r2SCAN gives La4Rh3 (R-3m) an ε″ (interband, 0.5 eV) of 56, an ε″ (interband, 0.75 eV) of 37, an ε″ (interband, 1 eV) of 34, an ε″ (interband, 1.25 eV) of 29, an ε″ (interband, 1.5 eV) of 23 and an ε″ (interband, 2 eV) of 17.

r2SCAN gives Zr2RhPt (#38) an average Bader charge of Zr of 1.69 e, an average Bader charge of Rh of -1.54 e and an average Bader charge of Pt of -1.84 e.

r2SCAN gives LiPF6 (lithium hexafluorophosphate) (#148) a bulk elastic modulus of 24 GPa.

r2SCAN predicts that Sr4IrZn3 (#25) has an ε″ (interband, 0.5 eV) of 65, an ε″ (interband, 0.75 eV) of 38, an ε″ (interband, 1 eV) of 31, an ε″ (interband, 1.25 eV) of 20, an ε″ (interband, 1.5 eV) of 13 and an ε″ (interband, 2 eV) of 11.

r2SCAN predicts that CdPuF5 (#15) has a calculated direct gap E_g^dir of 1.14 eV and a calculated band-gap energy (incl. SOC) of 0.80 eV.

HSE06 gives Gd2Te3 (gadolinium(III) telluride) (#62) a calculated VBM–CBM gap of 0.5 eV.

r2SCAN gives Zr4Co3Ni (Pmm2) a volume magnetization μ_0M of 0.030 T and a spin polarization of the density of states at the Fermi level of -4 %.

r2SCAN gives TiNbMoGa (#99) an average Bader charge of Ti of 1.17 e, an average Bader charge of Nb of 0.56 e, an average Bader charge of Mo of -0.80 e and an average Bader charge of Ga of -0.93 e.

r²SCAN+U gives CoRh2GeO6 (#146) an effective mass of conduction electrons within the a–b plane of 1.3 m_e and an effective electron mass in the c direction of 2.5 m_e.

r²SCAN+rVV10 predicts that FrKNaSb (#164) has an electron effective mass m* of 0.16 m_e.

r2SCAN predicts that Sm2Pd2Pb (#127) has a mean Sm Bader volume of 18.9 Å3, a mean Pd Bader volume of 24.0 Å3 and a mean Pb Bader volume of 31.0 Å3.

r²SCAN + SOC gives CuGaCl4 (#33) a spin-splitting energy ΔE (VB) of 0.00 meV and a conduction band spin-splitting energy of 0.00 meV.

r2SCAN predicts that SrNi2P3 (#14) has a mean atomic volume of 19 A^3/atom.

r2SCAN gives SrMgCu (C2/m) a R at λ = 450 nm of 58 %, a R at λ = 550 nm of 63 %, a R at λ = 633 nm of 68 % and a R at λ = 650 nm of 68 %.

r2SCAN gives MgAu5Ge (P4/mmm) a d_NN(Au–Ge) of 2.65 Å, an Au–Au nearest-neighbor distance of 2.89 Å and a d_NN(Mg–Au) of 2.89 Å.

r²SCAN+U gives Cd6NiO8 (#225) a Cd-site V_zz of 8.63 ×10²¹ V/m², an asymmetry parameter of the electric field gradient at Cd of 0.48 and a Ni-site V_zz of 0.00 ×10²¹ V/m².